Computed values

InAl3P4 (space group P-43m), interstitial carbon, ordered phase of the alloy by HSE06 (remark: a lower state may be missing; this method missed its lab check on levels) => no-phonon line energy for hole trapping by the defect in charge state 0 1.35 eV, relaxation energy for hole capture in charge state 0 0.19 eV, mean phonon energy ħω for hole capture at q = 0 49 meV, lower bound on the electron–phonon coupling strength (Huang–Rhys S) for hole capture at defect charge 0 3.8, classical activation energy for non-radiative capture of a hole by the defect with charge 0 1.81 eV, photoluminescence peak energy for radiative recombination of a valence-band hole with the defect in charge state 0 1.17 eV
Ga3AlP4 (space group P-43m), interstitial silicon, ordered phase of the alloy by r²SCAN with HSE06 band edges (remark: a lower state may be missing) => no-phonon line energy for hole trapping by the defect in charge state +1 1.42 eV, relaxation energy for hole capture in charge state +1 0.19 eV, mean phonon energy ħω for hole capture at q = +1 30 meV, lower bound on the electron–phonon coupling strength (Huang–Rhys S) for hole capture at defect charge +1 6.5, classical activation energy for non-radiative capture of a hole by the defect with charge +1 1.91 eV, free-to-bound emission linewidth at 300 K (hole capture in charge state +1) 0.25 eV
GaAl3P4 (space group P-43m), molybdenum on the gallium site, ordered phase of the alloy by HSE06 => no-phonon line energy for hole trapping by the defect in charge state 0 1.32 eV, relaxation energy for hole capture in charge state 0 0.22 eV, mean phonon energy ħω for hole capture at q = 0 42 meV, lower bound on the electron–phonon coupling strength (Huang–Rhys S) for hole capture at defect charge 0 5.1, classical activation energy for non-radiative capture of a hole by the defect with charge 0 1.39 eV, photoluminescence peak energy for radiative recombination of a valence-band hole with the defect in charge state 0 1.10 eV
alpha-beryllium oxide, rhodium on the beryllium site by HSE06 => no-phonon line energy for hole trapping by the defect in charge state -1 5.28 eV, relaxation energy for hole capture in charge state -1 1.02 eV, mean phonon energy ħω for hole capture at q = -1 106 meV, lower bound on the electron–phonon coupling strength (Huang–Rhys S) for hole capture at defect charge -1 9.7, classical activation energy for non-radiative capture of a hole by the defect with charge -1 4.43 eV, photoluminescence peak energy for radiative recombination of a valence-band hole with the defect in charge state -1 4.26 eV
BN (space group F-43m), Sc on B's site by r²SCAN with HSE06 band edges + a polaron self-interaction correction => zero-phonon line for electron capture in charge state +1 5.62 eV, reorganization energy for electron capture by the q = +1 defect 0.61 eV, ⟨ħω⟩ (e⁻ capture, initial q = +1) 124 meV, Huang–Rhys factor (lower bound) for electron capture in the +1 charge state 4.9, configuration-coordinate crossing-point barrier for electron capture by the +1 charge state 10.34 eV, emission linewidth at 300 K for electron capture by the +1 charge state 0.65 eV
Al2SbAs (space group P-4m2), Cu on Al's site, an ordered alloy by DD-RSH-CAM (remark: this method missed its lab check on levels) => zero-phonon line for electron capture in charge state -1 0.44 eV, reorganization energy for electron capture by the q = -1 defect 0.16 eV, ⟨ħω⟩ (e⁻ capture, initial q = -1) 34 meV, Huang–Rhys factor (lower bound) for electron capture in the -1 charge state 4.9, configuration-coordinate crossing-point barrier for electron capture by the -1 charge state 0.11 eV, vertical emission energy for radiative electron capture by the -1 state 0.27 eV
cubic boron arsenide (space group F-43m), bromine on the arsenic site by DD-RSH-CAM => no-phonon line energy for hole trapping by the defect in charge state 0 1.11 eV, relaxation energy for hole capture in charge state 0 0.12 eV, mean phonon energy ħω for hole capture at q = 0 48 meV, lower bound on the electron–phonon coupling strength (Huang–Rhys S) for hole capture at defect charge 0 2.6, classical activation energy for non-radiative capture of a hole by the defect with charge 0 1.96 eV, photoluminescence peak energy for radiative recombination of a valence-band hole with the defect in charge state 0 0.98 eV
2H-molybdenum diselenide, bismuth on the selenium site by DD-RSH-CAM (remark: this method missed its lab check on levels) => zero-phonon line for electron capture in charge state 0 1.14 eV, reorganization energy for electron capture by the q = 0 defect 0.08 eV, vertical emission energy for radiative electron capture by the 0 state 1.06 eV, emission linewidth at 300 K for electron capture by the 0 charge state 0.15 eV